Computed values

[r²SCAN with HSE06 band edges] LuSi/Si (111) stack, with segregated Er (remark: this method failed its lab check; 4f levels left out): electron barrier = 0.41 eV, hole barrier = 0.71 eV
[r²SCAN+rVV10 with HSE06 band edges] ScPd3 (110) (Pm-3m) contact on Sr3As4 (010) (Fdd2) (remark: this method failed a lab check: a barrier's change between two metals on one substrate): electron barrier = 0.46 eV, hole barrier = 0.67 eV
[r²SCAN with HSE06 band edges] PdSn4/ZnSe (110) stack (remark: this method failed its lab check): electron barrier = 0.87 eV, hole barrier = 1.42 eV
[r²SCAN with HSE06 band edges] Co2Si/CdZnTe2 (110) stack (remark: this method failed a lab check: a barrier's change between two contacts on one III–V crystal; this method failed a lab check: a barrier's change between two nitrides or other such compounds on Si or Ge): electron barrier = 0.36 eV, hole barrier = 1.11 eV
[r²SCAN+rVV10 with HSE06 band edges] Pt(111) on Nb2O5(110) (B-type pentoxide structure): electron barrier = 1.74 eV
[r²SCAN+rVV10 with HSE06 band edges] FePt (100) (P4/mmm) contact on BP (110) (F-43m) (remark: this method failed a lab check: a barrier's change between two metals on one substrate): electron barrier = 1.46 eV, hole barrier = 0.49 eV
[r²SCAN+rVV10 with HSE06 band edges] TaSe3 (10-1) (P21/m) contact on SrF2 (111) (Fm-3m) (remark: this method failed a lab check: a barrier's change between two metals on one substrate): electron barrier = 5.04 eV, hole barrier = 4.03 eV
[r²SCAN+rVV10 with HSE06 band edges] Th (100) (Fm-3m) contact on Zr3GeO8 (001) (I-42m) (remark: this method failed a lab check: a barrier's change between two metals on one substrate): electron barrier = 1.55 eV, hole barrier = 4.16 eV